First-principles data

| compound | space group | functional | result | lab value |
|---|---|---|---|---|
| orthorhombic Eu₂CoGa₇ | Amm2, #38 | PBE | density 7.16 g/cc; E_hull (compound itself excluded from the hull) 9 meV per atom; E_coh per atom 3.17 eV per atom; total density of states (TDOS) at E_F 0.70 per eV per atom | - |
| monoclinic Re₂Ni₂OsIr | P2₁/m, #11 | r²SCAN | density 18.42 g/cc; E_coh per atom 6.66 eV per atom; total density of states (TDOS) at E_F 0.63 per eV per atom | - |
| monoclinic AgAlCl₅ | C2/m, #12 | r2SCAN+rVV10 | density 2.78 g/cc; E_hull (compound itself excluded from the hull) 49 meV per atom; E_coh per atom 3.18 eV per atom | - |
| orthorhombic SrBiO₂Cl | Cmcm, #63 | r2SCAN+rVV10 | density 6.19 g/cc; E_hull (compound itself excluded from the hull) -56 meV per atom; E_coh per atom 4.60 eV per atom | - |
| BaI2 | P-62m | r2SCAN+rVV10 | density 5.22 g/cc; E_hull (compound itself excluded from the hull) -305 meV per atom; E_coh per atom 3.81 eV per atom | BaI2 (C23, Pnma): density = 5.15 g/cm³; BaI2 (Pnma): cohesive energy = 237 kcal/mol |
| Li2CaGe | Pmmn | HSE06 | density 2.50 g/cc; E_hull (compound itself excluded from the hull) -36 meV per atom | - |
| triclinic Li₃MgCo₄O₈ | P-1, #2 | r2SCAN+U | density 4.92 g/cc | - |
| monoclinic LaOs₅B₄ | P2/m, #10 | PBE | density 14.76 g/cc; E_hull (compound itself excluded from the hull) 165 meV per atom; E_coh per atom 7.31 eV per atom; total density of states (TDOS) at E_F 0.43 per eV per atom | - |